Calculated properties

Calculations on the reaction In-O + HF → In-F + H-O of one molecule with one In-O bond in glassy In₂O₃ (at one 2.3 Å bond picked as typical, with the attacked In bonded to 7 O, and the leaving O to 4 In at angles of 99°, 107° and 121° to the bond, before the molecule comes) with r2SCAN+rVV10 (remark: a learned potential made the glass) yield a net Bader charge of the indium atom under attack of 1.96 e and a net atomic charge of the leaving O from Bader analysis of -1.28 e.